First-principles data

Hf2Sb2S7 (Imm2)
functional: r2SCAN+rVV10 shifted to the HSE06 gap
long-wavelength refractive index: 2.88
high-frequency dielectric constant: 8.32
index of refraction n for 589 nm light: 3.34
Δn(λ → ∞): 0.541
Δn at 589 nm: 0.993
E_onset (direct absorption, α = 1/μm): 1.81 eV

K2TcCl6 (Fm-3m)
functional: r2SCAN+rVV10 shifted to the HSE06 gap
long-wavelength refractive index: 1.90
high-frequency dielectric constant: 3.60
index of refraction n for 589 nm light: 1.97
reciprocal dispersive power: 16
E_onset (direct absorption, α = 1/μm): 3.47 eV
calculated absorption onset energy minus bandgap: 0.44 eV

Ra2ZnIrO6 (Fm-3m)
functional: r2SCAN shifted to the HSE06 gap
long-wavelength refractive index: 2.55
high-frequency dielectric constant: 6.52
index of refraction n for 589 nm light: 3.34
E_onset (direct absorption, α = 1/μm): 2.00 eV
calculated absorption onset energy minus bandgap: 0.16 eV
E_onset (direct absorption, α = 10/μm): 2.24 eV

MgGeF6 (R-3)
functional: r2SCAN shifted to the HSE06 gap
long-wavelength refractive index: 1.40
high-frequency dielectric constant: 1.96
index of refraction n for 589 nm light: 1.40
Δn(λ → ∞): 0.001
Δn at 589 nm: 0.001
reciprocal dispersive power: 120

Li4TcH5 (I4/m)
functional: r2SCAN shifted to the HSE06 gap
long-wavelength refractive index: 2.29
high-frequency dielectric constant: 5.27
index of refraction n for 589 nm light: 2.49
Δn(λ → ∞): 0.075
Δn at 589 nm: 0.065
E_onset (direct absorption, α = 1/μm): 2.41 eV

BaLaAgTe3 (P21/m)
functional: r2SCAN+rVV10 shifted to the HSE06 gap
long-wavelength refractive index: 2.70
high-frequency dielectric constant: 7.29
index of refraction n for 589 nm light: 3.08
Δn(λ → ∞): 0.058
Δn at 589 nm: 0.096
E_onset (direct absorption, α = 1/μm): 2.16 eV

tetragonal antiperovskite Li2(OH)Cl
functional: r2SCAN+rVV10 shifted to the HSE06 gap
long-wavelength refractive index: 1.62
high-frequency dielectric constant: 2.64
index of refraction n for 589 nm light: 1.64
Δn(λ → ∞): 0.033
Δn at 589 nm: 0.033
reciprocal dispersive power: 58

Rb2PaCl6 (P-3m1)
functional: r2SCAN+rVV10 shifted to the HSE06 gap
long-wavelength refractive index: 1.68
high-frequency dielectric constant: 2.82
index of refraction n for 589 nm light: 1.70
Δn(λ → ∞): 0.020
Δn at 589 nm: 0.022
reciprocal dispersive power: 48